First-principles data

In₄N₃BrCl₂ (Cm) by MACE-MPA-0 (machine-learned potential) (remark: doubtful: it relaxed to a cell whose proportions differ from the given one's by over 8%) => bulk modulus B 27 GPa
iron(III) tantalate (FeTaO₄) (P2₁/c) by DFT-PBEsol (remark: not the ground state) => net magnetization 0.8 Bohr magnetons per atom
(111) NiAl₃ surface (Pm3̄m), 11.1 Å thick layer by DFT-PBE => surface energy σ 0.6 J/m2
ordered Ge₀.₅Si₀.₅P, Se_{P} center (site 5 of 6) in a sheet, doped with 5.56% selenium by PBE+D3 (remark: doubtful) => work function Φ 4.2 eV